{"formula": "Al at the [1-10] Σ11 (332) symmetric tilt grain boundary in bcc Mo", "case": "one Mo atom replaced by solute per 0.93 nm² of GB, 1.9 Å from the boundary plane", "xc": "r2SCAN", "remark": "this method missed its lab check", "segregation energy relative to a substitutional site in bulk Mo (negative = favorable segregation) [eV]": -0.01}
{"formula": "Si atom at the Mo/Ta coincidence interface with Mo(110) ∥ bcc Ta(110)", "case": "substituting on the most open Mo site, one solute atom per 0.63 nm², matched at 9:8 surface cells, rotated by 19.5°, Ta strained by 1.1% and 1.1%", "xc": "r2SCAN", "remark": "not checked against measurements; an idealized interface, with no sites tried inside the Ta; an atom of the conductor has entered the other material", "segregation energy relative to a substitutional site in bulk Mo (negative = favorable segregation) [eV]": -0.97}
{"formula": "interfacial Nb in the Mo(110)/Ti-TiN(111) coincidence interface (Ti-terminated TiN)", "case": "substitution at the most compressed Mo site, coverage one solute per 0.98 nm², 14 and 13 surface cells matched, relative rotation 0.8°, TiN strained 0.2% and -2.7%", "xc": "r2SCAN", "remark": "not checked against measurements; an idealized interface, with no sites tried inside the TiN", "segregation energy relative to a substitutional site in bulk Mo (negative = favorable segregation) [eV]": 0.08}
{"formula": "tantalum at the coincidence-lattice interface of molybdenum (110) with the (0001) face of β-phase Si3N4", "case": "A = 1.05 nm² per solute, coincidence lattice of 15:2 surface meshes, azimuthal rotation 19.5°, Si3N4 strained by 3.6% and 1.5%", "xc": "PBEsol", "remark": "not checked against measurements; an idealized interface, with no sites tried inside the Si3N4", "min E_seg vs. substitutional solute in bulk Mo (E_seg < 0: segregation favored) [eV]": -0.32}